First-principles data

Task: estimate the PBE result for zinc-blende cadmium(II) sulfide (F-43m) (3 GPa).
Answer: computed band gap 1.15 eV
In the lab, CdS (zincblende, F-43m) at ambient pressure shows a band gap of 2.4 eV (300 K, direct).

Q: What does PBE give for Pb<sub>2</sub>ZrTiO<sub>6</sub> (PZT 50/50) (Pmm2)?
A: The computed band gap is 2.56 eV.

Q: What does HSE06@PBE give for In<sub>3</sub>Al<sub>3</sub>PAs<sub>5</sub> (P3m1) (biaxially strained by +3% in the (0001) plane)?
A: The computed band gap is 1.21 eV.

Task: estimate the LDA result for Hf<sub>3</sub>Cu<sub>4</sub>Ge<sub>2</sub> (P-62m) (uniaxial strain ε = +2.4% along [11-20]).
Answer: computed band gap 0.00 eV

Task: estimate the HSE06 result for YYbAl<sub>2</sub>O<sub>6</sub> (P-3m1) (remark: 4f levels left out).
Answer: computed band gap 5.42 eV

Q: What does r2SCAN give for ilmenite-type lithium metaarsenate (R-3)?
A: The computed band gap is 4.29 eV.

Q: What does PBEsol give for Sn<sub>4</sub>O<sub>7</sub>Te (Pmm2)?
A: The computed band gap is 0.00 eV.

Q: What does HSEsol give for tetragonal barium titanium oxide?
A: The computed band gap is 3.23 eV.
Experimentally, it has a band gap of 3.1 eV (single crystal).

Task: estimate the PBE result for eskolaite (chromic oxide).
Answer: computed band gap 1.54 eV
In experiments on it, the band gap is 3.5 eV (eskolaite).

Task: estimate the LDA result for MoRu (P-6m2) (+1.6% biaxial strain in the (0001) plane, other dimensions held).
Answer: computed band gap 0.00 eV
In the lab, unstrained Mo0.5Ru0.5 (alloy) shows a band gap of 0 eV (a metal, no gap).

Q: What does PBEsol give for Al3PSb2 (Imm2)?
A: The computed band gap is 0.76 eV.

Task: estimate the HSEsol result for Mg<sub>2</sub>CdZn<sub>2</sub>S<sub>5</sub> (Imm2).
Answer: computed band gap 3.10 eV